First-principles data

DFT (r2SCAN) run on Ca2HfRuO6(20-1) surface (Cc) finished: surface energy per unit area = 1.45 J/m²
DFT (r2SCAN) run on Li2Mn2GeO5 (P21) finished: maximum magnetic moment on an individual atom = 3.89 μ_B, volume magnetization μ_0M = 0.00 T, energy of the lowest non-ferromagnetic order relative to the ferromagnetic state = -101 meV per magnetic atom